formula  symmetry  method  shear elastic modulus [GPa]  elastic modulus (E) [GPa]  transverse contraction ratio  ρ_calc [g/cm^3]  bulk modulus under hydrostatic loading [GPa]  universal anisotropy index A^U  expt.
monoclinic Zn3Cu2Ca2  C2/m, No. 12  r²SCAN  27.8  72.1  0.30  5.07  56.3  1.2  -
orthorhombic Mo5NbTa6  Cmmm, No. 65  r²SCAN  62.3  171  0.37  13.6  228  0.55  -
cubic IrPSe  P2_13, No. 198  r²SCAN  125  306  0.23  10.1  187  0.28  density = 10.3 g/cm³ (pyrite type, 298 K, ordered, X-ray density)
monoclinic C14H9BrN2  P2_1, No. 4  r2SCAN+rVV10  5.9  15.3  0.30  1.76  13.0  6.9  -
rhombohedral Al3Pd4Mn  R-3m, No. 166  r²SCAN  52.2  141  0.35  8.10  161  2.2  -
tetragonal AuNi2Sc  P4/mmm, No. 123  r²SCAN  72.9  190  0.30  10.6  161  0.26  -
Sc3AgGa5  P-62m  r²SCAN  51.2  130  0.27  6.13  93.4  0.65  -
cubic GaMn5S8  F-43m, No. 216  r²SCAN  18.9  52.2  0.38  3.78  75.5  6.1  -
Nb2Mn3Ga  C2  r²SCAN  96.0  228  0.19  7.80  122  0.03  -
MoRh3Ga2  P4/mmm  r²SCAN  100  263  0.32  10.9  240  1.1  -
monoclinic AuCuRb2S2  C2/m, No. 12  r2SCAN+rVV10  8.2  21.7  0.33  4.48  18.0  2.4  -
C18H8N2  P21/c  r2SCAN+rVV10  5.6  14.5  0.29  1.35  10.3  10  -
triclinic SnAu2BaSe3S  P1, No. 1  r2SCAN+rVV10  11.0  29.7  0.35  6.79  31.3  1.5  -
rhombohedral Ga6PdRuBa2  R-3m, No. 166  r²SCAN  36.7  94.6  0.29  6.70  74.6  1.1  -
orthorhombic cesium dinitramide  Pca2_1, No. 29  r²SCAN  6.1  16.1  0.31  3.02  14.0  0.88  CsN3O4 (phase not stated): density = 3.05 g/cm³
tetragonal Al2Rh2Mg  P4/mbm, No. 127  r²SCAN  61.3  162  0.32  6.40  154  2.5  -